Calculated properties

TASK gives Sn on Ga's site near the interface of amorphous SiO2 on β-Ga2O3(-201) (2.6 Å into the β-Ga2O3 from interface 1) (remark: one site in one model; shallow levels aren't counted) a stable charge across the gap of β-Ga2O3 of 1 e.

r2SCAN+rVV10 predicts that GaMe3 adsorbed on Si(111), with one F on each top Si atom (coverage 0.87 per nm², intact) (remark: an idealized termination) has a minimum non-bonding separation of adsorbate Ga from surface F of 2.58 Å.

HSE06 hybrid DFT predicts that a Cu-on-La substitution in hexagonal La2O3 (charge +2, spin 1, about C1 symmetry, nucleus: La with 7 O at 2.34 to 2.81 Å, 2.72 Å from the atom with the most spin, mean of 2 alike) (remark: a lower, rearranged state exists) has a spin density integrated over the atom's Voronoi cell of -0.005 electrons, a N_p↑ − N_p↓ in the atom's PAW sphere of -0.001 electrons, an atomic d spin population ρ_d (PAW sphere) of -0.002 electrons and a f-electron spin density integrated over the atomic PAW sphere of -0.001 electrons.

HSE06 hybrid DFT gives the O-Si pair (O_C–Si_C) in 4H-SiC (4H polytype, charge +1, spin 1/2, on the hexagonal site of C and the quasi-cubic site of C, about Cs symmetry, nucleus: C with 4 Si at 1.88 to 1.89 Å, 4.64 Å from the atom with the most spin) (remark: this charge is never the stable one) a principal ¹³C hyperfine coupling constant of smallest magnitude of 14.6 MHz, an intermediate-magnitude principal value of the ¹³C hyperfine tensor of 14.8 MHz, a largest-magnitude principal component of the carbon-13 HFC tensor of 18.9 MHz and a core-polarization correction to the ¹³C Fermi-contact hyperfine coupling of -1.11 MHz.

r2SCAN+rVV10 predicts that the reaction Ti(NMe2)4 → Ti(NMe2)3* + NMe2* (dissociative adsorption) on clean aluminum (111) surface (1.10 nm² cell) has a zero-point energy correction to the adsorption energy before reaction of 0.02 eV and a zero-point energy correction to the reaction energy from the separated reactants to the product of -0.01 eV.

DFT-LDA predicts that a 6-layer stack of BN in Ab Ca Ab Ca Ab Bc stacking (sites lettered from the bottom, anions in capitals) (remark: not checked against measurements) has a lattice constant (fixed at the monolayer value) of 2.489 Å, a ΔV (top vacuum − bottom vacuum) of 147.4 mV and a P_2D (out of plane, positive upward) of 1.305 pC/m.

harmonic transition-state theory on r2SCAN+rVV10//rev-vdW-DF2 gives the reaction BH3* → BH2* + H* on Ru(0001) precovered with 23.6 B per nm² (1.02 nm² cell) (remark: the same calculation in rev-vdW-DF2 missed its lab check on clean surfaces' barriers; the surface itself rearranges; the layer rearranges into a lower form than its reference; the layer has a lower arrangement that the search missed; the saddle has no imaginary mode on a rigid slab; counts from the reactant's rearranged layer; the top may be too high, as its layer is in a higher form than the reactant's; the search may have missed a lower arrangement of the layer) a lg(k_fwd/s⁻¹) at 200 °C of 8.0, a lg(k_fwd/s⁻¹) at 300 °C of 8.8 and a lg(k_fwd/s⁻¹) at 400 °C of 9.4.

HSE06 (relaxed in HSE06) gives fluorine incorporated in place of oxygen in an amorphous Ga-Zn-O network (Ga-to-Zn ratio of 2 to 1) (at an O site originally bonded to Ga at 1.83 Å, Ga at 1.84 Å, Zn at 2.02 Å) (remark: a learned potential made the glass; not checked against measurements; one site in one model) a Fermi level, counted upwards from the conduction band minimum, at which the ion takes two electrons and parts into a neutral O vacancy and a distant ion (charge +1) of 0.17 eV.

rev-vdW-DF2//r2SCAN+rVV10 gives the reaction Sn* + 4 F* + 4 SiH4(g) → Sn vacancy + SnH4(g) + 4 SiH3F(g) at a top Sn atom (originally bonded to 5 O and 1 F) on fluorinated rutile SnO2(110), with 9.3 F per nm² (1.29 nm² cell) (remark: r2SCAN+rVV10 missed its lab check on which materials etch; sensitive to the slab's thickness; the last uptake includes an O atom's return to its site) a ΔE_overall per atom removed of 1.68 eV.

optB88-vdW on rev-vdW-DF2 geometries gives an ordered monolayer of the thiol C11H24OS (R-SH → RS* + ½ H2, R = 11-hydroxyundecyl) on pristine (111) facet of Ag (remark: this kind of calculation missed its lab check; without the metal adatoms that real thiolates bind) a grafting density σ with minimum energy per molecule (σ = 3.97, 4.63 or 5.56) of 4.63 molecules/nm².

r2SCAN meta-GGA predicts that a vanadium-on-Mg substitution in rock-salt MgO (net spin 0 μB at charge +3 and 1 μB at charge +2) has a mass-weighted atomic displacement between the relaxed +3 and +2 charge states of 1.03 amu^½ Å and a max. atomic displacement, +3/+2 of 0.09 Å.

PBEsol on rescaled r2SCAN geometries gives a free-standing 0.47 nm thick (01-11) film of Ta2N [P-3m1] (6 atomic layers, both faces Ta-terminated and cut 0.18 Å above the next N layer) a Fermi-level DOS per atom of 0.581 states/(eV atom).

G0W0@ωB97X-D3(BJ)//ωB97X-D3(BJ) gives gaseous WCl2Br2 (name: dibromodichlorotungsten) (remark: not checked against measurements) a BE of occupied level 1 (levels counted from the highest, degeneracies grouped) of 8.3 eV, a BE of occupied level 2 (levels counted from the highest, degeneracies grouped) of 10.9 eV, a BE of occupied level 3 (levels counted from the highest, degeneracies grouped) of 11.3 eV, a BE of occupied level 4 (levels counted from the highest, degeneracies grouped) of 11.6 eV, a BE of occupied level 5 (levels counted from the highest, degeneracies grouped) of 12.0 eV and a BE of occupied level 6 (levels counted from the highest, degeneracies grouped) of 12.3 eV.

r2SCAN+rVV10 gives the reaction Zr(NMe2)4 → Zr(NMe2)3* + NMe2* (dissociative adsorption) on pristine TiN(100) surface (1.16 nm² cell) (remark: crowded by its periodic images; its electronic state is in doubt) a net Bader charge of the reacting Ti atom at the saddle point of 1.86 e, a net Bader charge of the reacting Zr atom at the saddle point of 2.10 e and a net Bader charge of the reacting N atom at the saddle point of -1.20 e.

r2SCAN+rVV10//rev-vdW-DF2 predicts that the reaction SiHBr2* → SiHBr* + Br* on Si-terminated HfSi(210) (axes b < c < a) (remark: not checked against measurements) has a reaction energy E_rxn, non-interacting separate adsorbates of -0.29 eV.

r2SCAN+rVV10 predicts that AbbA BaaB AccA CaaC-stacked 4-layer GaS (sites lettered from the bottom, anions in capitals) (remark: not checked against measurements) has a CBM weight on layer 1 from the bottom of 14 %, a CBM weight on layer 2 from the bottom of 37 %, a CBM weight on layer 3 from the bottom of 35 % and a CBM weight on layer 4 from the bottom of 15 %.

LDA on r2SCAN+rVV10 geometries predicts that a freestanding (001)-oriented monoclinic HfO2 (P21/c) thin film with a thickness of 6 cation layers (2×1 cell, bare, doped with 2 Nd for Hf and 1 O vacancy per 53 Å² cell, dopants in the middle layers) (remark: not checked against measurements; the doped film is only metastable) has a Nd incorporation energy from hexagonal Nd2O3 with monoclinic HfO2 formed of 0.892 eV per Nd and a magnitude of the dopant-induced change in the vacuum potential step across the slab of 0.53 eV.

r2SCAN on r2SCAN+rVV10 geometries predicts that intact adsorbed SF4 on hydroxylated monoclinic HfO2(-111) surface (2.3 terminal OH/nm², 2.3 bridging OH/nm²) (coverage 0.76 per nm²) (remark: partly dissociated, with a bond stretched by over 18%; at best metastable, as a reacted form is lower) has an adsorption-induced vacuum level shift ΔE_vac (relative to the surface without adsorbate) of 0.00 eV.

HSE06 hybrid DFT predicts that Ir on Zr's site in monoclinic ZrO2 [P21/c] (charge +1, spin 1, about C1 symmetry, nucleus: O with 1 Ir at 1.85 Å and 2 Zr at 2.18 to 2.27 Å, 1.85 Å from the atom with the most spin) (remark: the ground state is unsure) has a ¹⁷O principal hyperfine coupling constant (smallest in magnitude) of 13.2 MHz, a ¹⁷O A-tensor eigenvalue of intermediate magnitude of -19.9 MHz, a largest-magnitude principal value of the ¹⁷O hyperfine tensor of -32.4 MHz and a core contribution to the ¹⁷O Fermi contact term of 20.6 MHz.

r2SCAN+rVV10 gives Sr single atom + V_Se(top) in free-standing InSe monolayer (remark: not checked against measurements; a trap on the path costs more to leave; leaving the opening costs more) a penetration barrier from above, relative to the landing site of 1.13 eV and a through-layer migration barrier for an atom landing on the lower face, relative to its landing site of 1.34 eV.

LAK + Landauer transport gives H at the Σ11 (332)[1-10] symmetric tilt grain boundary in fcc Cu (interstitial, 3.34 solute atoms per nm²) (remark: the same calculation in r2SCAN missed its lab check on pure metals' clean boundaries; may not be converged) a ΔRA relative to the clean boundary of 0.086 fΩ m², an areal resistance of 0.272 fΩ m², a R̄ of 23.4 % and a Landauer conductance per unit area of 0.8589 ×10¹⁵ S/m².

r2SCAN+rVV10 on rescaled rev-vdW-DF2 geometries predicts that Sc in place of one Si atom 2.8 Å below the Si/Ti-terminated C54-TiSi2(131) surface (axes a < b < c) (remark: the same calculation in rev-vdW-DF2 missed its lab check on pure metals) has a substitution energy E_sub (Sc on the Si site, elemental solid reference states) of 0.96 eV and a segregation energy ΔE_seg referenced to a like site 4.6 Å beneath the surface (negative values favour this site) of -0.10 eV.

rev-vdW-DF2 with HSE06 band edges gives a Sc-on-B substitution in Al7BN8 [Cm] (an ordered alloy, with the pure elements as reservoirs) (remark: not converged with the cell's size; not checked against measurements) a defect formation energy with E_F halfway between the VBM and CBM of -2.70 eV and a q minimizing the formation energy E_f(q) at E_F = E_g/2 above the VBM of 0.00 e.

TASK on r2SCAN geometries gives wurtzite CdSe (P63mc) with Cl on 6.25% of the Se sites (1.1×10²¹ cm⁻³) (periodic array of neutral dopants, at the undoped r2SCAN+rVV10 lattice, no spin-orbit coupling) (remark: not checked against measurements) a carrier group velocity at the Fermi surface divided by that of the pristine host band, corrected for the array's zone folding of 0.97, a spectral weight of the unfolded band at the Fermi surface of 89 %, a Cl character of the band at the Fermi surface of 4.2 % and a projected weight of the undoped band on the atom to be replaced, at the Fermi surface of 3.0 %.

G0W0@ωB97X-D3(BJ)//ωB97X-D3(BJ) gives gaseous Ru(EtCp)Et(CO)2 (name: dicarbonyl(ethyl)(ethylcyclopentadienyl)ruthenium) (remark: not checked against measurements) a BE of occupied level 25 (levels counted from the highest, degeneracies grouped) of 22.9 eV, a BE of occupied level 26 (levels counted from the highest, degeneracies grouped) of 23.2 eV, a BE of occupied level 27 (levels counted from the highest, degeneracies grouped) of 25.0 eV, a BE of occupied level 28 (levels counted from the highest, degeneracies grouped) of 27.4 eV and a BE of occupied level 29 (levels counted from the highest, degeneracies grouped) of 34.0 eV.

a collision-limit estimate on CCSD(T)//PBE0-D3(BJ) predicts that the gas-phase reaction Si(NMe2)3(Me-amd) → Si(NMe2)3 + Me-amd (Me-amd: N,N'-dimethylacetamidinato) (remark: not checked against measurements; the program warned about an electronic state) has a log10 of an upper bound on the high-pressure rate constant in s⁻¹ at 200 °C of -24.1, a log10 of an upper bound on the high-pressure rate constant in s⁻¹ at 300 °C of -16.1 and a log10 of an upper bound on the high-pressure rate constant in s⁻¹ at 400 °C of -10.5.

DFT (PBEsol) predicts that ZrO2 in the polar orthorhombic (Pca2₁) phase with anion-site N (3.12%) and compensating vacancies on 1.56% of the O sites ((111) film at -2% biaxial strain, Zr32O61N2 cell, uniform polarization reversal with the polar and spacer layers swapping roles) (remark: the same calculation in r2SCAN+rVV10 missed its lab check; real films switch at far lower fields) has an ideal coercive field from the steepest point of the switching energy profile, forward of 9.6 MV/cm and an intrinsic E_c from the steepest slope of the path (backward) of 4.8 MV/cm.

LAK on r2SCAN geometries predicts that an In atom (with a share of the trapped electrons; neighbours O at 2.13, 2.36, 2.37 and 2.41 Å; nearest metal Zn at 3.17 Å; 2.02 Å from the defect) at an O vacancy (charge 0; the missing O was bonded to 2 In and 1 Zn; nearest metals In at 2.0 Å, Zn at 2.3 Å, In at 2.6 Å, Zn at 2.6 Å and In at 3.0 Å) in amorphous mixed oxide of indium, gallium and zinc in the atomic proportions 2:1:3 (remark: such values missed their lab check, which had only other elements; a learned potential made the glass; it may ionize in a larger cell) has a nuclear quadrupole interaction constant C_Q(¹¹⁵In) of -237 MHz and a quadrupolar asymmetry parameter η_Q of 0.25.

PBEsol on HSE06 geometries gives the vacancy-H pair (Va_Al–H_i) in theta-Al2O3 [C2/m] (charge 0, spin 1, on the Al site with 4 O at a mean 1.77 Å, about C1 symmetry, nucleus: O with 2 Al at 1.90 Å, with the most spin) an a_iso(¹⁷O) of -14.5 MHz, an anisotropic ¹⁷O hyperfine coupling constant b (A∥ = a + 2b) of -55.1 MHz, an electric quadrupole interaction constant eQV_zz/h of O-17 of -12.4 MHz and a spin density integrated over the atom's Voronoi cell of 0.765 electrons.

ωB97M-V/SMD//B3LYP-D4 predicts that the third transition state in the aqueous cleavage of the Hf-O bond of Hf(OH)3-OTi(OH)3 (a cluster model of doped or mixed HfO2) by HF2⁻ (3 further explicit waters, etchant at 1 mol/L, a path on which the metal first binds the new group; at this point: 2 H transfers) has a Hf-O WBO (bond to leaving group) of 0.57, a q_IAO(central Hf) of 1.77 e and an IAO charge q(O) of the leaving atom of -0.84 e.

RPBE at r2SCAN's lattice predicts that Y on Al's site next to interstitial N in wurtzite AlN [P63mc] (charge 0, Cs symmetry) has a d(N–N) at the defect of 1.362 Å.

r2SCAN ΔSCF on HSE06 geometries predicts that a Ga atom (bonded to 4 N at 1.84 to 1.98 Å; 3.1 Å from the defect's centre; 4.2 Å into the GaN from the interface at the N face (000-1) of GaN) at a Ga vacancy (charge -3; 4.2 Å into the GaN from the interface at the N face (000-1) of GaN) in a stack of Al2O3/GaN(0001) interface (remark: atoms' shifts narrowly missed their lab check; one small model of the interface; the glass has partly ordered) has a Ga 2p core-level shift relative to the same atom in the defect-free structure of -1.42 eV.